DFT results

| crystal | space group | case | method | result |
|---|---|---|---|---|
| AlGaNAs | Pmm2 | Pmm2 order with 22% unlike pairs | GGA-PBEsol | density of states within about 0.4 eV of the Fermi energy 0.178 states/eV per atom; relative energy taking the Pmm2 atomic ordering with 44% unlike-species pairs as zero 1.670 meV/atom |
| Sn6Ge5Pb | P3m1 | - | rSCAN | density of states within about 0.4 eV of the Fermi energy 0.176 states/eV per atom |
| ZnCu2Al2Se6 (zinc copper aluminum selenide) | P1, no. 1 | - | GGA-PBEsol | density of states within about 0.4 eV of the Fermi energy 0.450 states/eV per atom |
| TiNb11 intermetallic | Immm, no. 71 | external pressure of 8 GPa | r²SCAN | density of states within about 0.4 eV of the Fermi energy 1.341 states/eV per atom |
| ordered Zr0.75Hf0.25Se0.5Te1.5 | P2/m, no. 10 | (010) biaxial strain, ε = +1.2% | HSE | density of states within about 0.4 eV of the Fermi energy 0.113 states/eV per atom |
| InB7P6As2 | P3m1, no. 156 | +1.6% biaxial strain in (0001), no Poisson relaxation | LDA | density of states within about 0.4 eV of the Fermi energy 0.122 states/eV per atom |
| CoCu11 intermetallic | C2/m, no. 12 | - | HSE | density of states within about 0.4 eV of the Fermi energy 0.234 states/eV per atom; spin polarization ratio near the Fermi energy -4.81 %; largest single-site spin moment (m_max) 2.022 μB |
| Mg8Pt4Pd2LiZn | P2/m, no. 10 | - | HSE12s | density of states within about 0.4 eV of the Fermi energy 0.288 states/eV per atom |